Calculated properties

ordered Ga₀.₈Al₀.₂Sb (100) (No. 82) (19.4 Å film) was studied in hybrid DFT (HSE06), where its ionization potential (IP) equals 5.1 eV.